Computed values

- MnRh2TeO8 (space group P2/m), neutral O vacancy (next to 2 Rh and 1 Te), 24-atom cell, from the pure elements: r2SCAN+rVV10 (remark: doubtful: it includes the strain energy of another functional's geometry) formation energy 2.75 eV